* α-Al2O3 [R-3c], Cr on Al's site, charge +2, spin 1/2, about C1 symmetry, nucleus: O with 1 Cr at 1.82 Å and 3 Al at 1.92 to 2.07 Å, 1.82 Å from the atom with the most spin: DFT-HSE06 oxygen-17 hyperfine interaction tensor eigenvalue closest to zero 7.90 MHz, ¹⁷O A-tensor eigenvalue of intermediate magnitude 14.2 MHz, oxygen-17 hyperfine interaction tensor eigenvalue farthest from zero -23.2 MHz, core contribution to the ¹⁷O Fermi contact term 3.03 MHz
* the reaction H2O* → OH* + H* on Ru(0001) precovered with 1.3 cod per nm², 1.59 nm² cell, cod: 1,5-cyclooctadiene: r²SCAN+rVV10//rev-vdW-DF2 (remark: the same calculation in rev-vdW-DF2 missed its lab check on clean surfaces' barriers) intrinsic activation energy of the surface step, from the adsorbed reactant 0.71 eV, E<sub>TS</sub> − E(separately adsorbed products) 1.29 eV
* polar orthorhombic (Pca21) ZrO<sub>2</sub> with Ca on 6.25% of the cation sites and Nb on 12.5% of the cation sites, stress-free, one Zr<sub>26</sub>Nb<sub>4</sub>Ca<sub>2</sub>O<sub>64</sub> SQS, homogeneous ferroelectric reversal, oxygen shifting across the cation planes via the Pbcm phase: r²SCAN+rVV10 cell volume per cation at the saddle point 33.19 Å^3, calculated band gap (at the transition state) 3.28 eV
* C interstitial defect in the vicinity of the nitrided SiO<sub>2</sub>/4H-SiC{0001} polar-face interface, 1.8 Å into the amorphous SiO2 from interface 1, the Si face, (0001), of 4H-SiC against nitrided SiO2, bonded to 1 C + 1 H at charge +2, bonded to 1 C + 2 Si at charge -2: DFT-HSE06 (remark: one site in one model; shallow levels aren't counted; its rebonding leaves an atom further out short of a bond; the defect moves or rebonds away from this site) equilibrium defect charge at E<sub>F</sub> − E<sub>V</sub> = 0, referenced to the 4H-SiC valence band 2 e, equilibrium charge state at E<sub>F</sub> = E<sub>C</sub> in 4H-SiC 0.00 e
* InGaZnO<sub>4</sub> in a low-density amorphous state at 5.53 g/cm³, O atom (neighbours Ga at 1.80 Å (which has 4 O), In at 2.13 Å (5 O), In at 2.20 Å (5 O); 2.74 Å from the defect) at an O vacancy (charge 0; the missing O was bonded to 2 In and 2 Ga; nearest metals Ga at 1.8 Å, In at 1.9 Å, Ga at 2.4 Å, In at 2.6 Å and Ga at 3.4 Å): DFT-r2SCAN (remark: such values missed their lab check; a learned potential made the glass; the sign means little, as η is near 1) nuclear quadrupole coupling constant C_Q of ¹⁷O 5.46 MHz, asymmetry parameter of the nuclear quadrupole interaction 0.87
* HfZrO4 [Pc], Al on Zr's site next to interstitial H, polar orthorhombic phase, Hf and Zr in alternate (001) planes, charge +1, spin 1/2, about C1 symmetry, nucleus: Zr with 7 O at 2.04 to 2.25 Å, 2.04 Å from the atom with the most spin: r²SCAN on HSE06 geometries (remark: a lower, rearranged state exists) ⁹¹Zr nuclear quadrupole coupling constant (NQCC) 32.5 MHz, atomic spin population (Voronoi partitioning) -0.017 electrons
* cubic ScAl [Pm-3m], freestanding 0.49-nm-thick (111)-oriented thin film, 5 atomic layers, Al-terminated on both sides, T = 300 K, transport along [10-1]: RPBE on rescaled r²SCAN geometries (remark: not checked against measurements; partly reconstructed from the ideal cut; functionals differ widely on its moments) G<sub>ball</sub>/W 3.52 G₀/nm, ballistic Landauer conductance per cross-sectional area G/A 0.554 ×10¹⁵ S/m², ballistic conductance per unit area normalised by its bulk value 1.43, fraction of bulk conductivity at the same constant scattering time 0.862
* aqueous-phase oxidation of In(OH)<sub>2</sub>(H<sub>2</sub>O)-PH<sub>2</sub> (a model cluster for InP) with Br<sub>2</sub> at the In-P bond, 1 M etchant, +3 explicit H2O, multi-step oxidation: LC-ωPBE-D3(BJ)/SMD//B3LYP-D4 (remark: this method missed its lab check; no saddle was found, so a constrained structure stands in for it; includes the metal's uptake of water; the metal may hold too few waters) ΔG(TS1) relative to the separated reactants, P-Br bond forming and Br-Br bond breaking, 25 °C 7.3 kJ/mol
* Pca2₁ HfO<sub>2</sub> with 6.25% La on cation sites, compensated by vacancies on 1.56% of O sites, lattice-matched to the polar phase's (111) plane under -3% biaxial strain, own minimum-energy orientation, cation disorder from a single Hf<sub>30</sub>La<sub>2</sub>O<sub>63</sub> SQS: DFT (LDA) (remark: not checked against measurements) calculated band gap (counting any defect levels) 3.65 eV
* bare wurtzite ZnO(10-10), C atom (in CH3; bonded to 3 H, and to Zn of the surface) of the adsorbed product of the step AlMe3 → AlMe2* + Me*, coverage 0.75 per nm²: PBEsol ΔSCF on r²SCAN+rVV10 geometries (remark: its lab check passed, but had no case like this; the product may have lower forms) E<sub>B</sub>(C 1s) (adsorbate-free surface E<sub>vac</sub> = 0, calibrated to one experimental line) 288.03 eV
* vacuum-separated ZrO<sub>2</sub> (100) slab containing 6 cation planes and constructed from the nonpolar orthorhombic structure (space group Pbcn), Miller indices based on a 5.0 × 5.6 × 5.2 Å unit cell, relaxed in-plane lattice constants, areas taken before relaxation, unpassivated: r²SCAN+rVV10 (remark: not checked against measurements; the Pbcn crystal isn't quite a minimum; the film left that phase as it relaxed, and what it became depends on the search) avg. bond length (cation layer no. 1 from the surface, top/bottom avg.) 2.086 Å, avg. bond length (cation layer no. 2 from the surface, top/bottom avg.) 2.138 Å, avg. bond length (cation layer no. 3 from the surface, top/bottom avg.) 2.143 Å
* GaAs, defect pair of a Ga antisite on the As site and a vacant As site, charge +2, spin 1/2, about Cs symmetry, nucleus: As with 4 Ga at 2.43 to 2.46 Å, 4.02 Å from the atom with the most spin, mean of 2 alike: DFT-HSE06 (remark: probably depends on the cell's size; rough, as it's sensitive to the k-mesh) quadrupole coupling constant e²qQ/h of ⁷⁵As -9.68 MHz, nuclear quadrupole coupling asymmetry η 0.32
* wurtzite GaN [P63mc], F on N's site next to Zn on Ga's site, charge -1, atom: F with 2 Ga at 1.89 to 2.14 Å and 1 Zn at 2.08 Å, part of the defect: PBEsol ΔSCF on r²SCAN geometries (remark: such values missed their lab check, which had only other elements) F 1s core-level shift with respect to F_N in the +2 charge state -2.51 eV
* clean AlN(10-10), reaction Ga(C2H5)3(g) → Ga(C2H5)2* + C2H5* (dissociative adsorption; Ga(C2H5)2 goes to the N atom and C2H5 to the Al atom) at two top atoms that face each other across a trough (bare Al and bare N), 1.23 nm² cell: transition-state theory on rev-vdW-DF2//r²SCAN+rVV10 (remark: r2SCAN+rVV10 missed its lab check on barriers; a higher saddle may lie on the way) base-10 logarithm of the rate constant (s⁻¹) at 1100 °C, with the adsorbed state as the initial state 11.7, base-10 logarithm of the rate constant (s⁻¹) at 1350 °C, with the adsorbed state as the initial state 12.0, base-10 logarithm of the rate constant (s⁻¹) at 1600 °C, with the adsorbed state as the initial state 12.1
* indium gallium oxide (amorphous, 2 In per 1 Ga), In atom (with a share of the trapped electrons; neighbours O at 2.13, 2.19 and 2.40 Å; nearest metal In at 3.12 Å; 4.07 Å from the defect) at an O vacancy holding one H (charge -1; as H on metal; the missing O was bonded to 4 In; nearest metals In at 2.0 Å, In at 2.2 Å, In at 2.4 Å, In at 2.6 Å and Ga at 3.4 Å): LAK ΔSCF on r²SCAN geometries (remark: not checked against measurements; a learned potential made the glass; it may ionize in a larger cell; metals trap two of the electrons, and in HSE06 such forms are almost never as stable as charge +1; includes a lasting rearrangement of the glass; without the cell's charged background, about 0.2 eV higher per unit of positive charge) In 3d binding energy relative to the average for indium in the defect-free film -0.65 eV
* OH-terminated m-HfO<sub>2</sub>(-111) (terminal OH: 2.3 nm⁻², bridging OH: 2.3 nm⁻²), surface O atom (bonded to 3 Hf, and to Co of the adsorbate; 1.2 Å below the adsorbate-free surface's top heavy atom) beside the adsorbed product of the step Co(CO)3(NO) → Co(CO)2(NO)* + CO, at a coverage of 0.76/nm²: r²SCAN ΔSCF on r²SCAN+rVV10 geometries (remark: its lab check passed, but had no case like this; the product may have lower forms) O 1s initial-state shift vs. the substrate line 0.51 eV
* O adsorbed on clean InP(110), coverage 24.5 nm⁻², 1.47 nm² surface cell: r²SCAN+rVV10 (remark: a rebuilt layer, which a real surface needn't reach) mean Bader partial charge of newly added oxygen bonded to 1 indium and 1 phosphorus -1.47 e, ⟨d_O–In⟩ for added O with 1 In and 1 P neighbors 2.080 Å, mean d(O–P) for added O coordinated to 1 In and 1 P 1.538 Å
* gallium zinc oxide (amorphous, 5 Ga per 1 Zn), Ga atom (bonded to 5 O at 1.87 to 2.04 Å) (the higher in coupling of 2 such), non-defective cell, melt-quench realization 7: DFT-r2SCAN (remark: such values missed their lab check; a learned potential made the glass) C_Q(⁷¹Ga) 7.7 MHz, asymmetry parameter of the nuclear quadrupole interaction 0.70
* the reaction IrCp(CO)2* → Ir(CO)2* + (Cp)* on Ir(111) precovered with 1.2 (Cp) per nm², 1.61 nm² cell: optB88-vdW//rev-vdW-DF2 (remark: the same calculation in rev-vdW-DF2 missed its lab check on clean surfaces' barriers) transition-state energy relative to the gas-phase reactant -2.77 eV, transition-state energy relative to that on the clean surface, both referenced to the gas phase 0.25 eV
* ScPtGa [Pnma], averaged over orientations, single crystal with fully diffuse surfaces: RPBE + a Boltzmann size-effect model (remark: not checked against measurements; its bulk resistivity comes from a calculation that missed its lab check) electrical resistivity at T = 295 K for a square cross-section interconnect line with 5 nm width 66.2 μΩ cm, electrical resistivity at T = 295 K for a square cross-section interconnect line with 10 nm width 49.1 μΩ cm, electrical resistivity at T = 295 K for a square cross-section interconnect line with 20 nm width 40.8 μΩ cm, electrical resistivity at T = 295 K for a square cross-section interconnect line with 50 nm width 36.0 μΩ cm
* Ni(PF<sub>3</sub>)<sub>4</sub> adsorbed on NiSi(111) exposing both Ni and Si atoms: detailed balance with unit sticking on rev-vdW-DF2 (remark: this method missed its lab check on binding energies) log10 of the thermal desorption rate constant k<sub>des</sub> in s⁻¹ at 200 °C 12.0, log10 of the thermal desorption rate constant k<sub>des</sub> in s⁻¹ at 300 °C 12.8, log10 of the thermal desorption rate constant k<sub>des</sub> in s⁻¹ at 400 °C 13.3
* hexagonal TaSi<sub>2</sub> [P6<sub>2</sub>22], vanadium incorporated on the Si sublattice, chemical potentials bounded by the elemental phases or spontaneous vacancy formation, competing compounds not considered: PBEsol on r²SCAN geometries (remark: not checked against measurements) defect formation energy of dissolved V, Ta-rich chemical potentials, bulk V reference 0.68 eV, defect formation energy of dissolved V, Si-rich chemical potentials, bulk V reference 1.55 eV
* BCl<sub>2</sub>CH<sub>3</sub> + Al(CH<sub>3</sub>)<sub>3</sub> → BCl(CH<sub>3</sub>)<sub>2</sub> + Al(CH<sub>3</sub>)<sub>2</sub>Cl (gas-phase ligand exchange): ωB97X-D3(BJ) molar reaction entropy Δ<sub>r</sub>S at T = 298 K and p = 1 bar 8.4 J/(mol K), zero-point energy correction to the reaction enthalpy 4.9 kJ/mol
* a shorted capacitor of polar (Pca21) Hf0.5Zr0.5O2 (001) between Ag(111) electrodes, 8 cation planes thick, ordered alloy, fcc Ag strained to fit the film, abrupt single-domain model, polarization counted from cubic fluorite: PBEsol on r²SCAN+rVV10 geometries (remark: the same calculation in HSE06 missed its lab check) electron barrier height for polarization directed toward the interface 2.03 eV, hole injection barrier at the electrode to which the polarization points 2.01 eV
* HfCp2(NH)Cl2 adsorbed on Hf/N-terminated HfN(100): RPBE//rev-vdW-DF2 (remark: the same calculation in rev-vdW-DF2 missed its lab check) formation energy E<sub>f</sub> with respect to solid hafnium and gaseous CH<sub>4</sub>, HCl, NH<sub>3</sub> and H<sub>2</sub> 7.24 eV
* 2-atom silver cluster on oxygen-covered Mo(110) (1/2 monolayer, three-fold hollows, 2×1), best structure from the search, no reaction with the substrate: RPBE (remark: the same calculation in r2SCAN+rVV10 missed its lab check; rests on an intact structure that is metastable against reacting with the surface) energy gain per atom on clustering of isolated adatoms (positive if clustering is favourable) 0.09 eV, energy cost of splitting off one atom as an isolated adatom 0.18 eV, energy per atom relative to the bulk metal 0.43 eV, E<sub>b</sub> = (E<sub>slab</sub> + n E<sub>atom</sub> − E<sub>cluster</sub>/slab)/n 1.59 eV
* rutile GeO2 [P42/mnm], Be migration by the interstitial mechanism, path: the lowest for long-range travel along one line, charge +2: DFT-r2SCAN (remark: not checked against measurements) activation energy for migration 0.65 eV, activation volume for migration (positive when the barrier increases with pressure) 0.7 Å^3, dE_m/dε for in-plane biaxial strain, (001) plane (ε > 0 in tension) -57 meV/%, (∂E<sub>m</sub>/∂ε)_min over orientations, uniaxial stress along [100], tension positive -26 meV/%, max. dE_m/dε over orientations (uniaxial stress ∥ [100], tensile ε > 0) -4 meV/%
* P_Si at the Σ9 (221)[1-10] STGB in fluorite-type CoSi<sub>2</sub>, solute coverage 0.79 atoms/nm²: LAK + Landauer transport (remark: the same calculation in r2SCAN missed its lab check on pure metals' clean boundaries; may not be converged) increase in resistance-area product over the clean boundary -0.11 fΩ m², RA product 1.95 fΩ m², average reflection probability R 61.1 %, areal Landauer conductance 0.3139 ×10¹⁵ S/m²
* rutile TiO<sub>2</sub>, Fe incorporated on the Ti sublattice, μ<sub>tot</sub>(q = -1) = 5 μB, μ<sub>tot</sub>(q = -2) = 4 μB: DD-r²SCAN (remark: depends on the cell's size) ΔQ (-1/-2) 2.18 amu^½ Å, largest atomic displacement between the -1 and -2 charge states 0.10 Å
* hexagonal La<sub>2</sub>O<sub>3</sub> [P-3m1], Sn incorporated on the La sublattice, spin magnetic moments of 0 and 1 μB in charge states -1 and -2, respectively, metastable in charge state -1: HISS + one-dimensional multiphonon theory with HSE06 coupling (remark: one charge is never the lowest (negative U); one vibration describes it poorly; from an extrapolated curve; such values missed their lab check badly, and real capture can be far faster) electron capture cross section by direct multiphonon emission at 300 K for the defect in charge state -1 6.8e-22 cm²
* uncovered (110) face of tungsten, Cl atom (in AlCl2; bonded to Al, and to W of the surface) of the adsorbed product of the step AlCl3 → AlCl2* + Cl*, at a coverage of 0.88/nm²: r²SCAN ΔSCF on r²SCAN+rVV10 geometries (remark: its lab check passed, but had no case like this; the product may have lower forms) binding energy of the Cl 2p3/2 photoemission line (zero at the Fermi level, calibrated using one measured line) 198.53 eV
* gallium zinc oxide (amorphous, 1 Ga per 1 Zn), O atom (bonded to 1 Ga and 2 Zn; 3.37 Å from the defect) at an O vacancy holding one H (charge +1; as H on metal; the missing O was bonded to 2 Ga and 1 Zn; nearest metals Ga at 1.8 Å, Zn at 2.0 Å, Ga at 2.8 Å, Ga at 3.5 Å and Ga at 3.6 Å): LAK on r²SCAN geometries (remark: such values missed their lab check; a learned potential made the glass) nuclear quadrupole coupling constant C_Q of ¹⁷O -4.62 MHz